DFT results

wurtzite BeO (P63mc), C on Be's site, charge -4, C relaxed off the site, like an interstitial beside a vacancy, no free-carrier scattering, 1e20 defects/cm³, averaged over directions | HSE06 (partly with r2SCAN force constants) + T-matrix and Boltzmann transport (remark: the same calculation in r2SCAN missed its lab check on dopants that give free carriers; the defect's scattering is probably a little low) | reduction in lattice thermal conductivity at room temperature: 75 % | thermal resistivity increment ΔW (300 K): 7.9 m K/kW
amorphous In-Ga-Zn oxide (In:Ga:Zn = 4:2:3), O atom (bonded to 1 In, 2 Ga and 1 Zn; 3.43 Å from the defect) at interstitial H (charge -1; as H on metal; nearest metals Zn at 1.7 Å, Zn at 1.8 Å, In at 2.4 Å, In at 3.2 Å and Ga at 3.2 Å) | HSE06 on r2SCAN geometries (remark: such values missed their lab check; a learned potential made the glass; usually not the lowest form at this charge; includes a lasting rearrangement of the glass) | ¹⁷O quadrupolar coupling constant C_Q: 2.85 MHz
amorphous Ga-Zn oxide (Ga:Zn = 1:5), O atom (bonded to 1 Ga and 3 Zn; 2.97 Å from the defect) at interstitial H (charge +1; as a hydroxyl; nearest metals Zn at 2.4 Å, Zn at 2.6 Å, Zn at 2.6 Å, Zn at 3.0 Å and Ga at 3.0 Å) | DFT (r2SCAN) (remark: not checked against measurements; a learned potential made the glass; without the cell's charged background, about 0.2 eV higher per unit of positive charge; with the core hole its sign may differ) | O 1s BE shift (initial state only) vs. mean O BE of the defect-free film: 0.76 eV | initial-state O 1s core-level shift (CLS) from the same atom's binding energy in the pristine structure: 0.21 eV
Sr3Ti2O7:La,Sc (RP structure, 1 La_Sr and 1 Sc_Ti per 2 f.u.), most favorable arrangement found, P1 symmetry, no external stress | r2SCAN+rVV10 (remark: not checked against measurements) | avg. bond distance for Sc: 2.057 angstrom | shortest Sc–ligand distance: 2.023 angstrom | effective CN of Sc atoms: 5.9 | Δr_max(Sc) from the ideal site: 0.09 angstrom | Δr_max(O) from the ideal site: 0.30 angstrom